HISS gives interstitial H near the interface of SiO2 on 4H-SiC(1-100) (0.1 Å into the 4H-SiC from interface 1, bonded to 1 O at charge +1, bonded to 1 O at charge -1) (remark: one site in one model; its depth differs with its charge; the same calculation in HSE06 missed its lab check) an E_t − E_v (+1/0), 4H-SiC of 2.38 eV.